Calculated properties

VB2O4 [P2_1/c, No. 14] (temperature: 300, grain: 50) was studied in Boltzmann equation in r2SCAN+U+rVV10 (remark: without scattering by spins), where its directionally averaged κL at 300 K (BTE, r2SCAN+U) equals 7.80 W/mK, its lattice thermal conductivity along the least conductive direction at 300 K (BTE, r2SCAN+U) equals 5.73 W/mK, its κL,max/κL,min at 300 K from the r²SCAN+U phonon BTE equals 1.71 and its average κ_lat (r2SCAN+U+vdW, 300 K, grain size 50 nm) equals 4.4 W/mK.

The (210) surface of B2 MnNi [Pm-3m] was studied in r2SCAN, where its surface energy σ equals 2.21 J/m².

the (110) HfMoN2 surface [Pnma, No. 62] was studied in r2SCAN, where its surface energy σ equals 2.14 J/m².

Within r2SCAN+rVV10, Ag2BeSnS4 [I-4, No. 82] is found to have a density of 4.68 g/cm³, an energy above the lowest-energy combination of other phases of 18 meV atom⁻¹ and an E_coh per atom of 3.79 eV atom⁻¹.

ScHf5N5 [R3m, No. 160] was studied in r2SCAN, where its mean atomic volume equals 12.6 Å^3/atom.

LaCuOSe [P4/nmm, No. 129] was studied in r2SCAN, where its ε_elec from r2SCAN equals 7.14.

Sr3Cu4Zn4 [Immm, No. 71] was studied in r2SCAN, where its mean atomic volume equals 20.4 Å^3/atom.

Within r2SCAN, the (01-15) Fe6Co surface [R-3m, No. 166] is found to have a work function φ of 3.83 eV.

Within HSE06, SrCaTi2O6 [Pmc2_1, No. 26] is found to have a theoretical Eg (direct) of 3.96 eV, a theoretical Eg^SOC of 3.92 eV, a density of 4.60 g/cm³ and an energy above the lowest-energy combination of other phases of 12 meV atom⁻¹.

Cd5ZnO6 [C2/m, No. 12] was studied in r2SCAN, where its formation energy per atom equals -1.28 eV atom⁻¹.

Within PBE0, rock-salt CaTe (remark: without LO-TO splitting) is found to have a maximum zone-center phonon frequency (no LO-TO splitting) of 155 cm^-1.

Sr2VO4 [I4/mmm, No. 139] was studied in r2SCANh, where its magnetic moment equals 0.00 Bohr magnetons per atom.